First-principles data

## BaSrZnO3 in Cmcm
DFT-HSE06 results
calculated bandgap energy: 3.81 eV

## BiRbCs2Cl6 in No. 14
DFT-HSE06 results
calculated bandgap energy: 5.02 eV

## CrLuBa2O6 in No. 225
DFT-HSE06 results
calculated bandgap energy: 1.81 eV

## Tl3NpO6 in Fm-3m
DFT-HSE06 results
calculated bandgap energy: 1.53 eV

## Sm2CeRb2Se6 in No. 12
DFT-HSE06 results
remark: 4f levels left out
calculated bandgap energy: 2.10 eV

## AsSeI in No. 14
r2SCAN+rVV10 results
calculated bandgap energy: 1.58 eV

## Mg3PbRb4F12 in No. 229
DFT-HSE06 results
calculated bandgap energy: 7.04 eV

## Au2Tl3Br7 in No. 139
r2SCAN+rVV10 results
calculated bandgap energy: 0.00 eV

## Al3Cu4MgLa2 in No. 115
DFT-r2SCAN results
calculated bandgap energy: 0.00 eV

## PaK2Cl6 in No. 12
DFT-HSE06 results
calculated bandgap energy: 3.41 eV

## Er-211 (CuEr2BaO5)
DFT-HSE06 results
remark: 4f levels left out
calculated bandgap energy: 3.76 eV

## Tl2Cr3O12 in Pbcn
DFT-HSE06 results
calculated bandgap energy: 3.12 eV

## NpPbAg2Cl8 in No. 2
DFT-HSE06 results
calculated bandgap energy: 2.25 eV

## Mg30CaSrO32 in No. 123
DFT-HSE06 results
calculated bandgap energy: 6.18 eV

## TiRbCl5 in No. 44
DFT-HSE06 results
calculated bandgap energy: 3.71 eV

## MoNd2N4 in No. 70
DFT-HSE06 results
remark: 4f levels left out
calculated bandgap energy: 2.01 eV